Simulation summary

trigonal Rb13Ag2P5 in P-3m1, No. 164 | r²SCAN+rVV10 | density 3.66 g/cc | energy relative to competing phases 4 meV per atom | cohesive energy 2.09 eV atom⁻¹
Ta3Au2N2 in P63/mmc | r²SCAN | density 16.72 g/cc | cohesive energy 6.39 eV atom⁻¹ | N(EF) 0.639 per eV per atom
CaY2O4 in Pnma | r²SCAN | density 4.85 g/cc | energy relative to competing phases 60 meV per atom | cohesive energy 6.72 eV atom⁻¹
hexagonal Sc6Ta3C6S2Br in P63/mmc, No. 194 | r²SCAN | density 6.88 g/cc | energy relative to competing phases 5 meV per atom | cohesive energy 6.84 eV atom⁻¹ | N(EF) 0.25 per eV per atom
trigonal ZrInB in P-3m1, No. 164 | r²SCAN | density 7.13 g/cc | energy relative to competing phases 114 meV per atom | cohesive energy 5.38 eV atom⁻¹ | N(EF) 0.63 per eV per atom
orthorhombic SrCuO2 in Cmcm, No. 63 | r²SCAN | density 5.34 g/cc | energy relative to competing phases -10 meV per atom | cohesive energy 4.78 eV atom⁻¹; vs measured: density 5.32 g/cm³ (single crystal, X-ray density)
monoclinic Ca4IrPd in C2/c, No. 15 | r²SCAN | density 4.66 g/cc | energy relative to competing phases 5 meV per atom | cohesive energy 3.72 eV atom⁻¹ | N(EF) 0.40 per eV per atom
InNb5Te3 in Cm | r²SCAN+rVV10 | density 8.29 g/cc | energy relative to competing phases 61 meV per atom | cohesive energy 5.17 eV atom⁻¹ | N(EF) 0.43 per eV per atom
cubic W3Al in Pm-3n, No. 223 | r²SCAN | density 15.63 g/cc | energy relative to competing phases -13 meV per atom | cohesive energy 6.96 eV atom⁻¹ | N(EF) 0.39 per eV per atom
tetragonal Zn5SeS4 in I-4m2, No. 119 | r²SCAN | density 4.40 g/cc | energy relative to competing phases 6 meV per atom | cohesive energy 3.12 eV atom⁻¹
orthorhombic Ba2HoGaSe5 in Pnma, No. 62 | HSE06 | density 5.69 g/cc | energy relative to competing phases 55 meV per atom
tetragonal RbZnSb in P4/nmm, No. 129 | r²SCAN+rVV10 | density 4.98 g/cc | cohesive energy 2.21 eV atom⁻¹ | N(EF) 0.142 per eV per atom